Computed values

When Ni3Si (trinickel silicide) (space group Pm-3m) (L12, (111)[11-2] shear, remaining stress components relaxed to zero) is calculated with RPBE (remark: the same calculation in r2SCAN missed its lab check; in r2SCAN an instability sets in before the peak), the ideal shear strength (ISS) taken as the first peak in true stress is 7.33 GPa.
We ran RPBE on NbAl3 (niobium trialuminide) (space group I4/mmm) (D0₂₂, (110)[1-11] shear, other stress components relaxed) (remark: the same calculation in r2SCAN missed its lab check) and found that its ideal shear strength (ISS) taken as the first peak in true stress is 13.8 GPa.
We ran HSE06 on r²SCAN geometries on TiO2 (space group I41/amd) (anatase structure, in shear on (011) along [100], other stresses relaxed) (remark: the same calculation in r2SCAN missed its lab check) and found that its ideal shear strength τ_max (estimated at the strain where the r2SCAN stress peaks) is 9.57 GPa.
When Fe (elemental iron) (space group Im-3m) (sheared along [-1-11] on (123), cell otherwise free to relax) is calculated with r2SCAN (remark: the same calculation in PBEsol missed its lab check; functionals differ widely for this metal), the ideal shear strength (ISS) taken as the first peak in true stress is 4.63 GPa.
We ran RPBE on FeAl (iron monoaluminide) (space group Pm-3m) (sheared along [-1-11] on (112), cell otherwise free to relax) (remark: the same calculation in r2SCAN missed its lab check; in r2SCAN an instability sets in before the peak) and found that its ideal shear strength (ISS) taken as the first peak in true stress is 11.4 GPa.
When BN (space group P63/mmc) (layered hexagonal structure, in shear on (10-10) along [-12-10], other stresses relaxed) is calculated with r²SCAN+rVV10 (remark: this method missed its lab check; in r2SCAN+rVV10 an instability sets in before the peak), the ideal shear strength (ISS) taken as the first peak in true stress is 95.6 GPa and the ratio of ideal shear strength to shear modulus is 0.263.